First-principles data

* WNi$_{2}$Al in P6$_{3}$/mmc: SCAN (remark: doubtful: it includes the strain energy of another functional's geometry) formation energy from the elements -0.20 eV per atom
* RuCu$_{2}$Ag in P3m1: DFT (LDA) (remark: doubtful: it includes the strain energy of another functional's geometry) formation energy from the elements 0.31 eV per atom
* CsK$_{2}$BiF$_{6}$ in R3: rMS-RPBEl formation energy from the elements -2.51 eV per atom
* MgBeZn$_{2}$S$_{4}$ in P3m1: DFT (LDA) formation energy from the elements -1.07 eV per atom
* Zr$_{2}$V$_{2}$CN$_{3}$ in Pm: r2SCAN+rVV10 (remark: doubtful: it includes the strain energy of another functional's geometry) formation energy from the elements -1.39 eV per atom
* In$_{2}$AlAs$_{3}$ in P$\bar{3}$m1: DFT (LDA) formation energy from the elements -0.14 eV per atom
* ordered Mg$_{0.25}$Hg$_{0.75}$Se$_{0.25}$Te$_{0.75}$ in R3m: DFT-PBEsol formation energy from the elements -0.33 eV per atom
* LaRu2In2C in P4/mmm: DFT-r2SCAN formation energy from the elements -0.24 eV per atom
* ordered Ti$_{1.5}$Hf$_{0.5}$Cu in P4/mmm: DFT-HSE06 formation energy from the elements -0.01 eV per atom
* TaCu in Pmmn: DFT-r2SCAN formation energy from the elements 0.09 eV per atom
* Fe$_{2}$Co$_{2}$Al in R$\bar{3}$m: DFT-PBEsol formation energy from the elements -0.24 eV per atom
* CaAg$_{2}$Ga$_{4}$ in I4/mmm: r2SCAN+SOC formation energy from the elements -0.14 eV per atom